DFT results

r2SCAN meta-GGA gives trigonal NbTaC in P3m1 a density of 11.33 g/cm³, an energy above competing phases of 3 meV/atom, a cohesive energy of 7.98 eV/atom and a states at Fermi level of 0.23 per eV per atom. r2SCAN+rVV10 predicts that NiV2O6 in P-1 has a shear modulus of 67 GPa and a Young's modulus of 170 GPa. r2SCANh predicts that triclinic ScBi23Ge2O40 in P1 has a calculated band gap with spin-orbit coupling of 3.36 eV, a density of 8.91 g/cm³ and an energy above competing phases of 16 meV/atom. r2SCAN meta-GGA gives rhombohedral Pb3Li8 in R-3m a density of 5.41 g/cm³, an energy above competing phases of -2 meV/atom, a cohesive energy of 2.31 eV/atom and a states at Fermi level of 0.19 per eV per atom. r2SCAN meta-GGA predicts that Y3As2Te in P-3m1 has a formation energy of -1.79 eV per atom. r2SCAN meta-GGA gives rhombohedral V7Ta6 in R-3m a formation energy of -0.09 eV per atom. r2SCAN meta-GGA predicts that orthorhombic TaGe(121) in Immm has a surface energy of 1.79 J/m². r2SCAN meta-GGA gives monoclinic GaNi6Fe3 in P2_1/m a bulk modulus of 194 GPa.